Calculated properties

zinc-blende carborundum, complex formed by an O atom occupying a C lattice site and a B atom occupying a C lattice site, 3C polytype, charge +1, Cs symmetry, local vibrational mode: the only one, mainly a stretch of Si-B | r2SCAN (remark: may lie within the host's longitudinal optical band) | Δω_harm (¹¹B→¹⁰B at defect B): 32.1 1/cm
ZB indium monophosphide, complex formed by a N atom occupying a P lattice site and a Mg atom occupying an In lattice site, charge -1, C3v symmetry, local vibrational mode: the highest of 4, mainly a stretch of Mg-N | r2SCAN | ν_harm(¹⁵N) − ν_harm(¹⁴N) for isotopic substitution of the defect N: -12.6 1/cm | harmonic isotopic frequency shift on replacing ²⁴Mg with ²⁶Mg at the defect's Mg site: -2.5 1/cm
bixbyite indium sesquioxide, complex formed by a N atom occupying an O lattice site and a N atom occupying an O lattice site, charge +2, C2 symmetry, local vibrational mode: the only one, mainly a stretch of N-N | r2SCAN (remark: its lab check passed, but had no case like this) | harmonic isotopic shift on replacing both ¹⁴N atoms of the defect with ¹⁵N: -46.0 1/cm